r2SCAN run on Sc located at the Σ5 (001) twist grain boundary of bcc Mo, one solute atom per 0.99 nm² (remark: only its sign was checked against measurements) finished: Rice-Wang change in the work of separation per solute atom (negative if embrittling) (solute at its most stable site on either fracture surface) = -1.20 eV, change in the work of separation per area (solute at its most stable site on either fracture surface) = -0.19 J/m²
r2SCAN run on Y at the Σ13 (320)[001] symmetric tilt grain boundary in fcc Cu, one solute atom per 0.69 nm² (remark: only its sign was checked against measurements) finished: Rice-Wang change in the work of separation per solute atom (negative if embrittling) (solute at its most stable site on either fracture surface) = -0.41 eV, change in the work of separation per area (solute at its most stable site on either fracture surface) = -0.09 J/m²
r2SCAN run on Cr-doped Σ11 (113)[1-10] symmetric tilt grain boundary in fcc Rh, one solute atom per 0.84 nm² (remark: only its sign was checked against measurements) finished: Rice-Wang change in the work of separation per solute atom (negative if embrittling) (solute left where the cleavage finds it) = 0.07 eV, change in the work of separation per area (solute left where the cleavage finds it) = 0.01 J/m²